First-principles data

1. near-interfacial V_O defect containing 2 added H atoms, m-HfO2(001) on a-SiO2, 0.5 Å from interface 2, on the monoclinic HfO2 side: DFT-r2SCAN (remark: one site in one model; a metastable level in HSE06; includes a wider rearrangement of the stack; the same calculation in HSE06 missed its lab check) ε(+1/0) − E_VBM (monoclinic HfO2) 1.04 eV